Simulation summary

Compound  Symmetry  System  Functional  Remark  Result
MoPt8  I4/mmm  -  r²SCAN  -  density of electronic states g(E) within roughly 0.2 eV on either side of the Fermi level 0.952 states/eV per atom
TiMn2O6  P-31m  -  GAM  not the ground state; doubtful: it includes the strain energy of another functional's geometry  ΔE_f -1.63 eV per atom
Sn2Ge3Te5  R3m  -  rVV10  -  bulk modulus K 33 GPa
vanadium gold carbide V4AuC3  P6_3/mmc  substitutional gallium impurity at the gold site, 25% Ga doping  PBEsol  -  density of electronic states g(E) within roughly 0.4 eV on either side of the Fermi level 0.508 states/eV per atom
Ti-Nb-Cu compound TiNb2Cu  P4mm  substitutional molybdenum impurity at the titanium site, 1 of 8 replaced  PET-OMat-S (machine-learned potential)  -  energy of substitution 0.27 eV
tantalum cobalt telluride TaCoTe5  Cmcm  -  r²SCAN+rVV10  -  density of electronic states g(E) within roughly 0.4 eV on either side of the Fermi level 0.479 states/eV per atom
Sc-Ru-Al compound Sc2Ru3Al  Cmmm  (100) surface, film thickness 6.5 Å  rev-vdW-DF2  doubtful: it includes the strain energy of another functional's geometry  surface energy σ 2.27 J/m^2
Ti-Al compound TiAl3  I4/mmm  -  sX-LDA  -  density of electronic states g(E) within roughly 0.4 eV on either side of the Fermi level 0.321 states/eV per atom
Al4GaB7P12  P3m1  middle one of the dopant pairs  HSE06  -  calculated maximum bandgap in the neighbourhood of the Fermi energy 0.865 eV; calculated energy separation between the highest filled and lowest empty states 0.865 eV
La-Sc-Ga compound LaScGa6  P4/mmm  -  r²SCAN  -  density of electronic states g(E) within roughly 0.4 eV on either side of the Fermi level 0.415 states/eV per atom
Nb-Pd-Al compound Nb2PdAl3  P6_3/mmc  (10-10) surface, film thickness 4.5 Å  r²SCAN  -  average nearest-neighbor distance 2.556 Å; slab thickness between the outermost nuclei 3.136 Å; shortest interatomic distance 2.511 Å
strontium palladium indium silicide SrPd2InSi  P4/nmm  (100) surface, film thickness 8.7 Å  HSE06  -  work function Φ 3.55 eV